DFT results

elementary step Ru(cyclo[CH₂CHCHCHCHCH])(CO)₃(ads) → Ru(CO)₃(ads) + cyclo[CH₂CHCHCHCHCH](ads) on the Ru(101̄1) surface / optB88-vdW//rev-vdW-DF2 (remark: the same calculation in rev-vdW-DF2 missed its lab check; an adsorbate's ring lies on the surface, and has nearly left its metal; the barrier may be too low, as DFT didn't follow the whole path; the barrier may be far too high, as the path may not begin at the reactant's lowest pose) / activation barrier from the adsorbed reactant: 0.44 eV
Si₂Cl₆(a) → SiCl₂SiCl₃(a) + Cl(a) on Si-terminated CoSi₂(111) predosed to a coverage of 5.4 Co atoms/nm², supercell area of 1.12 nm² / RPBE//rev-vdW-DF2 (remark: the saddle is mainly another motion than the bond's breaking; the reactant is unbound in this method, so this means little) / activation barrier from the adsorbed reactant: 0.24 eV
cleavage of Si₃H₈* into SiH₃SiH₂SiH₂* and H* on the (111) face of Ni/Si-terminated NiSi predosed with 1.9 acac per square nanometre, 1.54 nm² cell, acac: acetylacetonate / optB88-vdW//rev-vdW-DF2 (remark: the same calculation in rev-vdW-DF2 missed its lab check on clean surfaces' barriers; an adsorbed state may be short-lived) / activation barrier from the adsorbed reactant: 0.41 eV
reaction HfHCpN* → HfH(Cp)* + N* on Hf/N-terminated HfN(100) / optB88-vdW//rev-vdW-DF2 (remark: the same calculation in rev-vdW-DF2 missed its lab check) / activation barrier from the adsorbed reactant: 2.76 eV
reaction H₂* → 2 H* on Si-terminated NiSi₂(111) precovered with 13.0 Ni per nm², supercell area of 1.15 nm² / rev-vdW-DF2 (remark: this method missed its lab check on clean surfaces' barriers) / activation barrier from the adsorbed reactant: 0.49 eV / reverse activation barrier from the separately adsorbed products: 0.24 eV / energy of the transition state relative to the gas-phase reactant: -0.02 eV
HCOOH* → HCOO* + H* on Mo(321) precovered with 6.3 Br/nm², supercell area of 1.11 nm² / RPBE//rev-vdW-DF2 (remark: the reactant is unbound in this method, so this means little) / activation barrier from the adsorbed reactant: 0.03 eV
bond-breaking step H₂O* → OH* + hydrogen adatom on iridium (211) with a preadsorbed CH₂CHCH₂ density of 1.8 nm⁻², supercell area of 1.09 nm² / optB88-vdW//rev-vdW-DF2 (remark: the same calculation in rev-vdW-DF2 missed its lab check on clean surfaces' barriers) / activation barrier from the adsorbed reactant: 0.48 eV / reverse activation barrier from the separately adsorbed products: 1.22 eV / energy of the transition state less that on the clean surface, both relative to the gas: -0.01 eV
dissociation of adsorbed Si₃H₈ into adsorbed SiH₃SiH₂ and SiH₃ on the Si-terminated (112) surface of tetragonal MoSi₂ carrying 9.7 CO per nm², supercell area of 1.24 nm² / optB88-vdW//rev-vdW-DF2 (remark: the same calculation in rev-vdW-DF2 missed its lab check on clean surfaces' barriers; the surface itself rearranges; the layer rearranges into a lower form than its reference; the layer has a lower arrangement that the search missed; counts from the reactant's rearranged layer; may include a further rebuilding of the surface; only an estimate, as no saddle converged) / activation barrier from the adsorbed reactant: 2.90 eV
the reaction SiF2N(CH3)2* → SiFN(CH3)2* + F* on Si-terminated Mo5Si3(110) / rev-vdW-DF2 (remark: this method missed its lab check) / activation barrier from the adsorbed reactant: 0.86 eV
the reaction Al(C2H5)2(CH3O)* → Al(C2H5)2* + CH3O* on Al-terminated D023-ZrAl3(110) / rev-vdW-DF2 (remark: this method missed its lab check; a reactant or product has no intact minimum) / activation barrier from the adsorbed reactant: 0.51 eV / energy of the transition state relative to the gas-phase reactant: -1.57 eV
the reaction Cu(P(CH3)3)(Cp)* → Cu(Cp)* + P(CH3)3* on Al-terminated θ-CuAl2(001) precovered with 6.0 C2H5 per nm², 1.83 nm² cell / optB88-vdW//rev-vdW-DF2 (remark: the same calculation in rev-vdW-DF2 missed its lab check on clean surfaces' barriers; the surface itself rearranges; it may split as it lands; the layer rearranges into a higher form than its reference, and a lower one may exist; the search may have missed a lower arrangement of the layer; getting through the layer probably has a higher barrier) / activation barrier from the adsorbed reactant: 1.77 eV
dissociation of adsorbed IrF₆ into adsorbed IrF₅ and F on CH₃CH(CH₂)CH₃-precovered Al/Ir-terminated IrAl(110) (2.9 CH₃CH(CH₂)CH₃/nm²), supercell area of 1.02 nm² / rev-vdW-DF2 (remark: this method missed its lab check on clean surfaces' barriers) / activation barrier from the adsorbed reactant: 0.14 eV